formula & case & method & remark & result \\
\hline
hexagonal wurtzite Zn$_{0.67}$Mg$_{0.33}$O with 4.17% oxygen deficiency in the form of uncompensated vacancies & relaxed lattice parameters and positions (zero stress), one Zn$_{32}$Mg$_{16}$O$_{46}$ SQS, no configurational averaging & DFT-HSE06 & the same calculation in r2SCAN+rVV10 missed its lab check & ordinary component of the high-frequency dielectric tensor, E ⊥ c 3.56; ε$_∞$ parallel to c 3.66 \\
gaseous SnH3(OH) & name: trihydrido(hydroxo)tin & binary-encounter-Bethe (BEB) theory on Hartree-Fock orbitals with an ωB97M-V threshold & not checked against measurements & electron-impact total ionization cross section (TICS) at 100 eV 6.38 Å²; electron-impact total ionization cross section (TICS) at 200 eV 5.00 Å²; electron-impact total ionization cross section (TICS) at 500 eV 2.90 Å²; electron-impact total ionization cross section (TICS) at 1000 eV 1.75 Å² \\
single Y adatom on a free-standing h-BN monolayer containing a single N vacancy & binding site reached from above, in-plane periodic sheet, 71 atoms per cell excluding the adatom & r2SCAN+rVV10 & - & HOMO energy relative to the vacuum level on the atom's side -3.40 eV; lowest unoccupied level relative to vacuum on the atom side -2.61 eV \\
amorphous Si$_3$N$_4$ film surface with NH$_2$ and NH site densities of 4.3 and 4.3 nm⁻², respectively & reaction [C2H3O2]* + HfCp2Cl2 → Cl* + [C2H3O2]Hf(C5H5)2Cl (HfCp2Cl2 = dichlorobis(cyclopentadienyl)hafnium) at a full inhibitor layer of acetic acid (bound by AcOH + NH2* → C2H3O2* + NH3; 4.3 per nm²), less one molecule per cell,, 1.16 nm² periodic slab model & HSE06-D3(BJ)//r2SCAN+rVV10 & not checked against measurements; its edge-sharing tetrahedra may be unusually reactive; one patch of a glass that a learned potential made; the slab has a lower form & transition-state energy relative to the separated reactants 1.51 eV; activation energy from the adsorbed state 2.63 eV; ΔE, separated reactants → adsorbed products -0.58 eV; reaction energy from the separated reactants to the separated products 0.36 eV \\